First-principles data

We ran PET-MAD-S 1.6 (machine-learned potential) on BaLaPd₂Ga₂ (P3̄m1) and found that its lowest Γ-point phonon frequency excluding acoustic modes (imaginary reported as negative) is 54.52 cm^-1.
We ran PBEsol on ordered ScAl₀.₅Ga₀.₅ (P4/mmm) and found that its lowest Γ-point phonon frequency excluding acoustic modes (imaginary reported as negative) is 33.96 cm^-1.
We ran r2SCAN on černýite (Cu₂CdSnS₄) (at 3 GPa) and found that its lowest Γ-point phonon frequency excluding acoustic modes (imaginary reported as negative) is 55.83 cm^-1.
When Rb2AuCuSe2 (C2/m) is calculated with rev-vdW-DF2, the lowest Γ-point phonon frequency excluding acoustic modes (imaginary reported as negative) is 24.55 cm^-1.
When ordered Mg₀.₅Cd₀.₅Se₀.₅S₀.₅ (Pmm2) is calculated with PBEsol, the lowest Γ-point phonon frequency excluding acoustic modes (imaginary reported as negative) is 42.76 cm^-1.
We ran PET-OMat-S (machine-learned potential) on Mg2Zn3 (R-3m) and found that its lowest Γ-point phonon frequency excluding acoustic modes (imaginary reported as negative) is 52.91 cm^-1.
When RbZn4P2As (P4/mmm) is calculated with PET-OMat-S (machine-learned potential), the lowest Γ-point phonon frequency excluding acoustic modes (imaginary reported as negative) is 38.84 cm^-1.
We ran SevenNet-0+D3(BJ) (machine-learned potential) on ZrN₂O₆F₂ (P3̄m1) and found that its lowest Γ-point phonon frequency excluding acoustic modes (imaginary reported as negative) is -95.05 cm^-1.
When ordered TlGaS₁.₅Te₀.₅ (P3m1) (at 2 GPa) is calculated with rVV10, the lowest Γ-point phonon frequency excluding acoustic modes (imaginary reported as negative) is 20.76 cm^-1.
We ran vdW-DF3-opt1 on CsMg₄PAs₂ (P4/mmm) and found that its lowest Γ-point phonon frequency excluding acoustic modes (imaginary reported as negative) is 47.38 cm^-1.
We ran PET-MAD-S 1.6+D3(BJ) (machine-learned potential) on HfPtS2Se2 (Cm) (remark: doubtful: the cells may differ in a second way, such as a distortion that only some of them made, so their differences needn't come from the stated change) and found that its lowest Γ-point phonon frequency excluding acoustic modes (imaginary reported as negative) is 46.90 cm^-1, its lattice thermal conductivity at 300 K, averaged over x, y and z is 4.863 W m⁻¹ K⁻¹ and its mean κ_lat of the monoisotopic crystal at T = 300 K is 4.908 W m⁻¹ K⁻¹.
When ordered In₀.₅Al₁.₅NP (P3m1) is calculated with PBEsol, the lowest Γ-point phonon frequency excluding acoustic modes (imaginary reported as negative) is 49.45 cm^-1.
We ran PBEsol on ordered MgSi₀.₅Ge₀.₅As₂ (I4̄) and found that its lowest Γ-point phonon frequency excluding acoustic modes (imaginary reported as negative) is 67.02 cm^-1.
When Sc₃VO₄Br₄ (Fmm2) (at 3 GPa) is calculated with HSE06+D3(BJ), the lowest Γ-point phonon frequency excluding acoustic modes (imaginary reported as negative) is 54.62 cm^-1.
We ran r2SCAN on InAl4SbAs4 (R3m) (+1% biaxial strain in the (11-20) plane, other dimensions held) and found that its lowest Γ-point phonon frequency excluding acoustic modes (imaginary reported as negative) is 40.26 cm^-1.
When LiSnSb (P3m1) is calculated with vdW-DF-C09 (remark: doubtful: it relaxed to a cell whose proportions differ from the given one's by over 8%), the lowest Γ-point phonon frequency excluding acoustic modes (imaginary reported as negative) is 136.8 cm^-1.
When CsMgSbBr6 (P312) (at 3 GPa) is calculated with HSE06, the lowest Γ-point phonon frequency excluding acoustic modes (imaginary reported as negative) is -26.43 cm^-1.
When ordered Sc₀.₅In₀.₂₅Al₀.₂₅N (P3m1) (at 4 GPa) is calculated with PBEsol (remark: doubtful: the cell's symmetry or starting geometry may have kept it from a lower structure), the lowest Γ-point phonon frequency excluding acoustic modes (imaginary reported as negative) is 86.12 cm^-1, the lattice thermal conductivity at 300 K, averaged over x, y and z is 31.23 W m⁻¹ K⁻¹, the in-plane (⊥ c) lattice thermal conductivity at 300 K is 37.75 W m⁻¹ K⁻¹, the κ_L along the c axis at 300 K is 18.19 W m⁻¹ K⁻¹ and the mean κ_lat of the monoisotopic crystal at T = 300 K is 31.28 W m⁻¹ K⁻¹.
When Cu5Ga (Cmmm) (+2% biaxial strain in the (001) plane) is calculated with r2SCAN, the lowest Γ-point phonon frequency excluding acoustic modes (imaginary reported as negative) is 125.3 cm^-1.
We ran r2SCAN on Co₂ZrGe₂ (I4/mmm) ((110) biaxial strain, ε = +0.8%) and found that its lowest Γ-point phonon frequency excluding acoustic modes (imaginary reported as negative) is 134.7 cm^-1.
When MgCd2Zn2O5 (R3m) is calculated with r2SCAN, the lowest Γ-point phonon frequency excluding acoustic modes (imaginary reported as negative) is 33.52 cm^-1, the lattice thermal conductivity at 300 K, averaged over x, y and z is 12.80 W m⁻¹ K⁻¹, the in-plane (⊥ c) lattice thermal conductivity at 300 K is 16.77 W m⁻¹ K⁻¹ and the mean κ_lat of the monoisotopic crystal at T = 300 K is 13.48 W m⁻¹ K⁻¹.
We ran PET-MAD-S 1.6 (machine-learned potential) on MgHf₃N₄ (Pm3̄m) and found that its lowest Γ-point phonon frequency excluding acoustic modes (imaginary reported as negative) is 140.1 cm^-1.
We ran r2SCAN on ordered Cd₀.₂Hg₀.₂Zn₀.₆Te (R3m) and found that its lowest Γ-point phonon frequency excluding acoustic modes (imaginary reported as negative) is 20.14 cm^-1 and its in-plane (⊥ c) lattice thermal conductivity at 300 K is 2.932 W m⁻¹ K⁻¹.
We ran PBEsol on CaTiF₆ (Fm3̄m) and found that its lowest Γ-point phonon frequency excluding acoustic modes (imaginary reported as negative) is 21.14 cm^-1, its average ε_∞ is 2.154, its directionally averaged long-wavelength refractive index is 1.468 and its refractive index difference n_e − n_o is 0.000.
When La2YO3 (P-3m1) (+1.2% biaxial strain in the (0001) plane) is calculated with HSE06, the lowest Γ-point phonon frequency excluding acoustic modes (imaginary reported as negative) is 106.7 cm^-1.
When Na₂AsPS₄ (P1) ([001] axis strained uniaxially by +2%) is calculated with r2SCAN, the lowest Γ-point phonon frequency excluding acoustic modes (imaginary reported as negative) is 61.37 cm^-1, the average ε_∞ is 4.825 and the directionally averaged long-wavelength refractive index is 2.196.
When TaIr (P4/mmm) is calculated with LDA, the lowest Γ-point phonon frequency excluding acoustic modes (imaginary reported as negative) is 129.7 cm^-1.
When Se₂I (C2/m) is calculated with r2SCAN+D3(BJ), the lowest Γ-point phonon frequency excluding acoustic modes (imaginary reported as negative) is -84.17 cm^-1.
When HfNiBi (F-43m) (-3% biaxial strain in the (110) plane) is calculated with r2SCAN, the lowest Γ-point phonon frequency excluding acoustic modes (imaginary reported as negative) is 127.5 cm^-1.
We ran MACE-MPA-0 (machine-learned potential) on Ga₅N₄Sb (Cm) and found that its lowest Γ-point phonon frequency excluding acoustic modes (imaginary reported as negative) is 67.76 cm^-1.
When LiTaIrAl (F4̄3m) is calculated with PBEsol+D3(BJ)-ATM, the lowest Γ-point phonon frequency excluding acoustic modes (imaginary reported as negative) is 181.2 cm^-1 and the refractive index difference n_e − n_o is 0.000.
We ran r2SCAN on Ag₂HgSiS₂Se₂ (Fmm2) and found that its lowest Γ-point phonon frequency excluding acoustic modes (imaginary reported as negative) is 11.37 cm^-1.